SrMg6Zn4 intermetallic [No. 187] was studied in HISS, where its calculated band-gap energy equals 0.00 eV.

VReS2Se2 [No. 187] was studied in HSE, where its calculated band-gap energy equals 0.00 eV.

ordered Sn0.2Ge0.2Si0.6 [No. 44] was studied in HSE, where its calculated band-gap energy equals 0.89 eV.

ordered Cd0.75Zn0.25S0.5Te0.5 [No. 160] ((0001) biaxial strain, ε∥ = +1%, ε⊥ = 0) was studied in HISS+SOC, where its calculated band-gap energy equals 0.98 eV.

Within HSE, Ta5Mo intermetallic [No. 164] is found to have a calculated band-gap energy of 0.00 eV.

Pd3In2Sn3 [R-3m] (at 5 GPa) was studied in HSE, where its calculated band-gap energy equals 0.00 eV.

ruthenium palladium platinum silicide (RuPd4PtSi3) [No. 38] was studied in r²SCAN, where its calculated band-gap energy equals 0.00 eV.

MgLa2 intermetallic [No. 139] (P = 4.5 GPa) was studied in HSE, where its calculated band-gap energy equals 0.00 eV.

Sn4SO7 [No. 146] was studied in r²SCANh, where its calculated band-gap energy equals 1.49 eV.

rubidium magnesium chromium chloride (RbMgCrCl6) [No. 149] (in the RbMgCrBr6 lattice) was studied in GGA-PBEsol, where its calculated band-gap energy equals 1.75 eV.

hafnium molybdenum nitride (Hf4MoN3) [No. 194] was studied in PBEsol+DMFT, where its calculated band-gap energy equals 0.00 eV.

TiSHCl [R3m] was studied in PBEsol+DMFT, where its calculated band-gap energy equals 1.23 eV.

Within HISS, Al2CoPd2MnTi2 [No. 115] is found to have a calculated band-gap energy of 0.00 eV.

Sn4PdNiOs2Ta4 [No. 82] was studied in r²SCAN0+SOC, where its calculated band-gap energy equals 1.46 eV.

Within PBEsol+D3(BJ), LiAu2F6 [P321] is found to have a calculated band-gap energy of 0.00 eV.

Within HSE, barium copper phosphide (Ba2CuP2) [No. 36] (under +4.5% shear between [100] and [001]) is found to have a calculated band-gap energy of 0.00 eV.

Within TASK, ordered AgBS0.5Se1.5 [No. 5] (ordering with C2 symmetry, 50% of pairs unlike) is found to have a calculated band-gap energy of 2.67 eV.

Within r²SCAN, PbCaGe2O6 [No. 225] is found to have a calculated band-gap energy of 0.67 eV.

C7H6Cl4N2O2 [Cc] (at 8 GPa) was studied in TASK, where its calculated band-gap energy equals 3.30 eV.

Within HSE12, MgTiAg4 [Cmmm] (-1.5% uniaxial strain along [100]) is found to have a calculated band-gap energy of 0.00 eV.

Ag3AsSe3 [No. 161] was studied in HSE06@PBE, where its calculated band-gap energy equals 1.40 eV.

cerium iridium palladium silicide (Ce2Ir3PdSi4) [No. 115] (P = 7.5 GPa) was studied in GGA-PBEsol, where its calculated band-gap energy equals 0.00 eV.

Within PBEsol+D3(BJ), scheelite-type CaSeO4 is found to have a calculated band-gap energy of 3.45 eV.

Within HSE12s, tin bromide (SnBr2) [No. 62] is found to have a calculated band-gap energy of 3.11 eV. When it is measured, the band gap is 3.4 eV.